Calculations on gaseous Mo(CO)(PH3) (name: carbonyl(phosphine)molybdenum) with PBE0-D3(BJ)//ωB97X-D3(BJ) (remark: not checked against measurements; a ground state's spin is unsure; the neutral has a lower form) yield a vertical ionization energy of 6.54 eV, an adiabatic ionization energy of 5.89 eV, a vertical electron affinity of 0.71 eV and an adiabatic electron affinity (the anion is rearranged) of 2.15 eV.

With ωB97M-V//ωB97X-D3(BJ), we obtain for gaseous AlCl2(NiPr2) (name: dichloro(diisopropylamido)aluminium) a vertical ionization energy of 8.47 eV.

With CCSD(T)//ωB97X-D3(BJ), we obtain for gaseous GeH3I (name: iodogermane) a vertical ionization energy of 9.55 eV.

With PBE0-D3(BJ)//ωB97X-D3(BJ), we obtain for gaseous TiCl(NH2)3 (name: triamidochlorotitanium) (remark: not checked against measurements) a vertical ionization energy of 9.34 eV, an adiabatic ionization energy of 8.50 eV, a vertical electron affinity of -0.10 eV, an adiabatic electron affinity of 0.77 eV and an anion vertical detachment energy of 1.38 eV.

Calculations on gaseous CuCl(PF3) (name: chloro(trifluorophosphine)copper) with B2GP-PLYP-D3(BJ)//ωB97X-D3(BJ) (remark: not checked against measurements) yield a vertical ionization energy of 10.18 eV, a vertical electron affinity of 0.15 eV, an adiabatic electron affinity of 0.89 eV and an anion vertical detachment energy of 3.72 eV.

With PBE0-D3(BJ)//ωB97X-D3(BJ), we obtain for gaseous V(O)Me3 (name: trimethyloxovanadium) (remark: not checked against measurements) a vertical ionization energy of 10.01 eV, an adiabatic ionization energy (the cation is rearranged) of 7.35 eV, a vertical electron affinity of 0.93 eV, an adiabatic electron affinity of 1.49 eV and an anion vertical detachment energy of 1.94 eV.

Calculations on gaseous SnEt2 (name: diethyltin) with ωB97M-V//ωB97X-D3(BJ) (remark: not checked against measurements) yield a vertical ionization energy of 7.71 eV, an adiabatic ionization energy of 7.37 eV, a vertical electron affinity of 0.71 eV, an adiabatic electron affinity of 0.80 eV and an anion vertical detachment energy of 0.85 eV.

Calculations on gaseous ZnCl2(PH3) (name: dichloro(phosphine)zinc) with r2SCAN-D4//ωB97X-D3(BJ) (remark: not checked against measurements) yield a vertical ionization energy of 9.76 eV, an adiabatic electron affinity (the anion is in loosely held pieces) of 0.91 eV and an anion vertical detachment energy (the anion is in loosely held pieces) of 2.68 eV.

Calculations on gaseous ReOF4 (name: tetrafluorooxorhenium) with r2SCAN-D4//ωB97X-D3(BJ) (remark: not checked against measurements) yield a vertical ionization energy of 10.40 eV, an adiabatic ionization energy of 10.09 eV, a vertical electron affinity of 1.86 eV, an adiabatic electron affinity of 2.31 eV and an anion vertical detachment energy of 2.75 eV.

Calculations on gaseous RhS2 (name: rhodium disulfide) with PBE0-D3(BJ)//ωB97X-D3(BJ) (remark: not checked against measurements; a ground state's spin is unsure; a species has a lower, rearranged form; lacks the spin-orbit correction) yield a vertical ionization energy of 8.96 eV and an adiabatic electron affinity of 2.73 eV.

Calculations on gaseous MgCl (name: magnesium monochloride) with B2GP-PLYP-D3(BJ)//ωB97X-D3(BJ) (remark: not checked against measurements) yield a vertical ionization energy of 7.82 eV, an adiabatic ionization energy of 7.76 eV, a vertical electron affinity of 1.36 eV, an adiabatic electron affinity of 1.48 eV and an anion vertical detachment energy of 1.58 eV.

With CCSD(T)//ωB97X-D3(BJ), we obtain for gaseous GeF3Br (name: bromotrifluorogermane) a vertical ionization energy of 12.36 eV.

With CCSD(T)//ωB97X-D3(BJ), we obtain for gaseous GeHF (name: fluorogermylene) a vertical ionization energy of 10.05 eV.

With r2SCAN-D4//ωB97X-D3(BJ), we obtain for gaseous SiBr(NMe2)2 (name: bromobis(dimethylamido)silicon) (remark: not checked against measurements) a vertical ionization energy of 7.08 eV, an adiabatic ionization energy of 5.90 eV, a vertical electron affinity of 0.64 eV, an adiabatic electron affinity of 1.57 eV and an anion vertical detachment energy of 2.48 eV.

With ωB97M-V//ωB97X-D3(BJ), we obtain for gaseous SiCpF2 (name: (cyclopentadienyl)difluorosilicon) (remark: not checked against measurements) a vertical ionization energy of 8.66 eV, an adiabatic ionization energy (the cation is rearranged) of 6.55 eV, a vertical electron affinity of 1.32 eV, an adiabatic electron affinity (the anion is rearranged) of 2.36 eV and an anion vertical detachment energy (the anion is rearranged) of 3.07 eV.

With r2SCAN-D4//ωB97X-D3(BJ), we obtain for gaseous ZrClBr (name: bromochlorozirconium) (remark: not a one-electron transition, so may not be a spectrum's first strong band) a vertical ionization energy of 7.54 eV.

With ωB97M-V//ωB97X-D3(BJ), we obtain for gaseous AlBr2I (name: dibromoiodoaluminium) a vertical ionization energy of 10.09 eV and an adiabatic ionization energy of 9.80 eV.

With r2SCAN-D4//ωB97X-D3(BJ), we obtain for gaseous In(NH2)3 (name: triamidoindium) (remark: not checked against measurements) a vertical ionization energy of 8.34 eV, an adiabatic ionization energy of 8.16 eV, an adiabatic electron affinity of 0.66 eV and an anion vertical detachment energy of 1.28 eV.

With B2GP-PLYP-D3(BJ)//ωB97X-D3(BJ), we obtain for gaseous Zn(SiH3)2 (name: bis(silyl)zinc) (remark: not checked against measurements) a vertical ionization energy of 8.73 eV, an adiabatic ionization energy of 8.17 eV, an adiabatic electron affinity of 0.35 eV and an anion vertical detachment energy of 1.04 eV.

With ωB97M-V//ωB97X-D3(BJ), we obtain for gaseous ScI2 (name: scandium diiodide) (remark: not checked against measurements; unsure, as CCSD(T) disagrees) a vertical ionization energy of 7.59 eV and an adiabatic ionization energy of 7.21 eV.

With PBE0-D3(BJ)//ωB97X-D3(BJ), we obtain for gaseous Zr(allyl)Cl3 (name: (allyl)trichlorozirconium) (remark: not checked against measurements) a vertical ionization energy of 8.97 eV, an adiabatic ionization energy of 8.37 eV, a vertical electron affinity of 1.06 eV, an adiabatic electron affinity of 1.64 eV and an anion vertical detachment energy of 2.10 eV.

With r2SCAN-D4//ωB97X-D3(BJ), we obtain for gaseous Mo(NtBu)Br (name: bromo(tert-butylimido)molybdenum) (remark: not checked against measurements) a vertical ionization energy of 7.83 eV, an adiabatic ionization energy of 7.21 eV, a vertical electron affinity of 0.86 eV, an adiabatic electron affinity of 0.93 eV and an anion vertical detachment energy of 0.94 eV.

Calculations on gaseous Mo(CO)(NO) (name: carbonyl(nitrosyl)molybdenum) with B2GP-PLYP-D3(BJ)//ωB97X-D3(BJ) (remark: not checked against measurements; a ground state's spin is unsure; spin-contaminated) yield a vertical ionization energy of 7.40 eV and an adiabatic ionization energy of 7.19 eV.

With r2SCAN-D4//ωB97X-D3(BJ), we obtain for gaseous InH2(OiPr) (name: dihydrido(isopropoxo)indium) (remark: not checked against measurements) a vertical ionization energy of 9.13 eV, an adiabatic ionization energy of 8.36 eV, a vertical electron affinity of 0.28 eV, an adiabatic electron affinity of 0.85 eV and an anion vertical detachment energy of 1.61 eV.

Calculations on gaseous dioxane (name: 1,4-dioxane) with ωB97M-V//ωB97X-D3(BJ) yield a vertical ionization energy of 9.32 eV and an adiabatic ionization energy of 8.91 eV.

Calculations on gaseous GeF3I (name: trifluoroiodogermane) with ωB97M-V//ωB97X-D3(BJ) yield a vertical ionization energy of 11.00 eV.

With CCSD(T)//ωB97X-D3(BJ), we obtain for gaseous GaCl(NMe2) (name: chloro(dimethylamido)gallium) (remark: not checked against measurements) a vertical ionization energy of 8.57 eV, an adiabatic ionization energy of 7.22 eV, a vertical electron affinity of 1.76 eV, an adiabatic electron affinity of 2.37 eV and an anion vertical detachment energy of 2.96 eV.

With CCSD(T)//ωB97X-D3(BJ), we obtain for gaseous AsHF2 (name: difluoroarsine) a vertical ionization energy of 11.35 eV.

Calculations on gaseous VMe3 (name: trimethylvanadium) with CCSD(T)//ωB97X-D3(BJ) (remark: not checked against measurements; spin-contaminated) yield a vertical ionization energy of 8.05 eV.

With CCSD(T)//ωB97X-D3(BJ), we obtain for gaseous PFCl (name: chlorofluorophosphorus) (remark: not checked against measurements) a vertical ionization energy of 8.89 eV, an adiabatic ionization energy of 8.68 eV, a vertical electron affinity of 0.96 eV, an adiabatic electron affinity of 1.22 eV and an anion vertical detachment energy of 1.44 eV.

Calculations on gaseous BBr3(OMe2) (name: tribromo(dimethyl ether)boron) with r2SCAN-D4//ωB97X-D3(BJ) (remark: not checked against measurements) yield a vertical ionization energy of 8.94 eV, an adiabatic ionization energy of 8.83 eV, an adiabatic electron affinity (the anion is in loosely held pieces) of 2.24 eV and an anion vertical detachment energy (the anion is in loosely held pieces) of 4.60 eV.

Calculations on gaseous c-C6H12 (name: cyclohexane) with B2GP-PLYP-D3(BJ)//ωB97X-D3(BJ) yield a vertical ionization energy of 10.43 eV and an adiabatic ionization energy of 9.69 eV.